According to r²SCAN, a H_{i} center in MnAlSi in Fdd2 has a binding energy of a single interstitial H atom of -1.29 eV, an excess volume of the cell with one added H atom over the pristine cell of 2.9 Å3 and a net cell magnetic moment change ΔM for one added H atom of 1 μ_B.
At the r²SCAN level, CaGa4 in C2/m shows a mass per unit volume of 5.34 g/cm3, an E_compound − E_competing phases of -27 meV atom⁻¹, a crystal binding energy relative to isolated atoms of 3.11 eV/atom and a density of states at the Fermi energy of 0.15 per eV per atom.
At the r2SCAN+rVV10 level, the (20-1) surface of monoclinic GaTe in C2/m shows a surface energy of 0.12 J/m^2.
At the r²SCAN level, Al2O3: the α-Al2O3(0001) surface with 1 C, 1 F, 1 O and 1 H added, structure 200db0 shows an energy referenced to the starting point of -0.89 eV.
At the r2SCAN+rVV10 level, W2O3Se5(021) in Cc (remark: perhaps lowered by a distortion) shows a surface energy of 0.20 J/m^2.
According to r²SCAN, Cu3Au-type TiIr3(111) has a work function Φ of 5.01 eV.
At the DD-r2SCANH with spin-orbit coupling level, Mo3O2S7 in Amm2 shows a computed VBM–CBM gap of 2.23 eV.
At the r²SCAN level, HgZr2TiS6 in P-3m1 shows an E_f of -1.49 eV/atom.
At the PBEsol level, Cu: the Cu(111) surface with 2 Si and 2 H added, structure 7c9593 shows an energy referenced to the starting point of -0.26 eV.
According to r2SCAN+rVV10, the (001) surface of CoSbTe in P21/c (no spin) has a surface energy of 0.89 J/m^2.
According to r²SCAN, h-ditungsten trinitride(0001) has a work function Φ of 7.16 eV.
According to r²SCAN, CsSb2F7 in C2/c has an ε_STH − ε_VBM of 3.08 eV, a hole self-trapping energy of 1.27 eV and a hole polaron migration barrier of 0.52 eV.
According to r²SCAN, YPd2Ga3 in P6/mmm has a magnetization M of 0.00 μB per atom.
At the HSE06, with the vacuum from r2SCAN+rVV10 level, TlIF6(11-20) in R-3 (atoms: as cut, against: CdTe) shows an ionization energy (HSE06) of 8.43 eV and an EA (HSE06) of 3.87 eV.
At the optB86b-vdW level, LiTlP2S6 in P312 shows a magnetization M of 0.00 μB per atom.
According to r²SCAN, Ta2N3F in C2/m has an E_compound − E_competing phases of 26 meV atom⁻¹.
At the r2SCAN, of the electrons alone, at long wavelengths level, Ba3Sc2O5I2 in I4/mmm shows a real part of the refractive index of 2.014 and a birefringence Δn of 0.036.
According to r²SCAN, CsBaBiF6 in P2_1/m (metal: Li, role: cathode) has an average potential for lithium uptake down to 1.5 V of 2.47 V, a gravimetric Li capacity (1.5 V lower cut-off) of 181 mAh/g and a relative volume change upon reaction with lithium down to 1.5 V of 18 %.
At the PBEsol level, Si: the Si(001) surface with 1 Sb, 1 Si and 3 H added, structure 36d387 shows an energy referenced to the starting point of 0.25 eV.
According to G₀W₀@r2SCAN, YAsO3 in P2_1/c has a computed G0W0 band gap of 4.59 eV.
At the r²SCAN level, Nb5Ga4(10-10) in P6_3/mcm shows a work function Φ of 4.71 eV.
According to r2SCAN+rVV10, NaBaAs in P4/nmm has a mass per unit volume of 4.37 g/cm3, an E_compound − E_competing phases of 23 meV atom⁻¹ and a crystal binding energy relative to isolated atoms of 3.20 eV/atom.
At the HSE level, LuAgTe2 in R-3m shows a computed minimum direct band gap of 2.53 eV.
According to a fit to the RPA's screening (on r2SCAN's bands), chalcopyrite CuAlS2 in I-42d has a range-separation parameter μ of 1.28 Å⁻¹.